Simulation summary

| formula | space group | case | functional | remark | compression modulus [GPa] |
|---|---|---|---|---|---|
| Co$_2$PdAl$_4$ | Imm2 | - | r²SCAN | - | 148 |
| Nb$_5$W$_4$Co | P4/mmm | - | SevenNet-l3i5 (machine-learned potential) | not the ground state | 229 |
| Fe2PtNiN | P4/mmm | P = 10 GPa | SevenNet-0 (machine-learned potential) | - | 185 |
| Ta$_2$Ir | I4/mmm | - | PET-OMat-S (machine-learned potential) | - | 218 |